| Crystal | Space group | Functional | Result |
|---|---|---|---|
| LaPd2Ag | R-3m | r²SCAN | imaginary part of the dielectric constant due to interband transitions at 3 eV 11; imaginary part of the dielectric constant due to interband transitions at 5 eV 6.0 |
| ZrNbW6 | P4/mmm | r²SCAN | imaginary part of the dielectric constant due to interband transitions at 3 eV 20; imaginary part of the dielectric constant due to interband transitions at 5 eV 20 |
| Sc5GaAl2 | I4/mcm | r²SCAN | imaginary part of the dielectric constant due to interband transitions at 3 eV 9.4; imaginary part of the dielectric constant due to interband transitions at 5 eV 7.0 |
| Au2AgGe | Fm-3m | r²SCAN | imaginary part of the dielectric constant due to interband transitions at 0.5 eV 5.5; imaginary part of the dielectric constant due to interband transitions at 0.75 eV 6.3; imaginary part of the dielectric constant due to interband transitions at 1 eV 14; imaginary part of the dielectric constant due to interband transitions at 1.25 eV 29; imaginary part of the dielectric constant due to interband transitions at 1.5 eV 41; imaginary part of the dielectric constant due to interband transitions at 2 eV 30 |